At the rSCAN level, ZrTaC2 [P4/mmm] shows a calculated band gap of 0.00 eV.
According to HSE06@PBE, AlNbO4 [P-42_1m, tetragonal] has a calculated band gap of 4.86 eV.
At the r²SCAN level, HfN [P63/mmc] (+3.6% uniaxial strain along [0001]) shows a calculated band gap of 0.00 eV. Experimentally, unstrained HfN (Fm-3m) has a band gap of 0 eV (a metal, no gap).
According to GGA-PBEsol, ZnSiO3 [Cm, monoclinic] ((001) biaxial strain, ε = -1%) has a calculated band gap of 1.00 eV.